## (10-11)-oriented Zn3Ni2Pd2 surface (No. 166), 10.5 Å thin film
r2SCAN results
calculated band gap: 0.00 eV

## ReLi2Br6 (No. 162), 2D sheet, 1-layer
r2SCAN results
remark: not the ground state
calculated band gap: 1.85 eV

## WNb2HfN4 (No. 187)
r2SCAN+SOC results
calculated band gap: 0.00 eV

## ordered MoS1.25Se0.5Te0.25 (No. 6), 2D sheet, 2 monolayers
HSE06+D3 results
calculated band gap: 1.58 eV

## In2PdZr, film with its surfaces parallel to the (001) planes, ≈10-Å-thick layer with the outermost In substituted by Tl, indices in the ordered crystal's lattice basis
rev-vdW-DF2 results
calculated band gap: 0.00 eV

## (100)-oriented SnPdAu2 surface (No. 119), 4.1 Å thin film
HSE06 results
calculated band gap: 0.00 eV

## PbAgAsS3 (No. 14)
TASK results
calculated band gap: 2.15 eV

## (11-20)-oriented AuTi4AsN2 surface (No. 187), 7.7 Å thin film
BEEF-vdW results
calculated band gap: 0.00 eV